r²SCAN gives the perfect 60° dislocation in zinc telluride (ZnTe) (F-43m) (1/2⟨110⟩(111) slip system, line along ⟨110⟩, most stable core structure found, dipole array with a core–core distance of 20 Å) (remark: not checked against measurements) a shortest Zn-Te bond length at the Te core of 2.58 Å and a largest Zn–Te bond distance at the Te core of 2.87 Å.